r²SCAN+rVV10 run on substitutional W on the Hf site adjacent to a S vacancy in freestanding single-layer 1T-HfS2 (remark: a further charge may be stable) finished: most stable charge state for EF at midgap = 1 e
dielectric-dependent range-separated hybrid r²SCAN run on CO occupying one Se site in an unsupported 1T-phase PtSe2 monolayer finished: most stable charge state for EF at midgap = 0.00 e, highest stable charge state = 1 e, smallest stable q (signed) = -1 e
r²SCAN+rVV10 run on CH occupying one Se site in an unsupported 1T-phase HfSe2 monolayer finished: most stable charge state for EF at midgap = -1 e
DFT-HSE06 run on rhombohedral antimony telluride [R-3m], Ru interstitial (Ru_i), with the pure elements as reservoirs (remark: an unsure finite-size correction; a lower state may be missing; a hybrid suits this metal reservoir poorly; not checked against measurements) finished: stable charge state q at midgap EF = 1 e
r²SCAN+rVV10 run on an adatom of Ge on free-standing monolayer 2H-MoSe2 finished: most stable charge state for EF at midgap = 0.00 e
r²SCAN+rVV10 run on freestanding 2H-MoS2 (monolayer, 4% biaxial tensile strain) with one adsorbed Cl atom finished: most stable charge state for EF at midgap = 0.00 e
dielectric-dependent range-separated hybrid r²SCAN run on Cl adsorbed on free-standing single-layer SnO finished: most stable charge state for EF at midgap = -1 e, highest stable charge state = 1 e, smallest stable q (signed) = -1 e
r²SCAN+rVV10 run on Hf on Mo's site beside an adatom of H in free-standing monolayer 2H-MoTe2 finished: most stable charge state for EF at midgap = -1 e
dielectric-dependent range-separated hybrid r²SCAN run on OH on Se's site in free-standing monolayer GeSe (puckered) finished: most stable charge state for EF at midgap = -1 e, highest stable charge state = 1 e, smallest stable q (signed) = -1 e
DFT-HSE06 run on Al adatom (on S face) on free-standing Janus 2H-WSSe monolayer finished: most stable charge state for EF at midgap = 1 e, highest stable charge state = 1 e, smallest stable q (signed) = 0.00 e
dielectric-dependent range-separated hybrid r²SCAN run on substitutional Ni–Se vacancy complex, with Ni at the W site, in freestanding monolayer 2H-WSe2 finished: most stable charge state for EF at midgap = 0.00 e, highest stable charge state = 1 e, smallest stable q (signed) = -1 e
rev-vdW-DF2 run on Zn on In's site beside a vacancy of Se in free-standing monolayer InSe finished: most stable charge state for EF at midgap = 0.00 e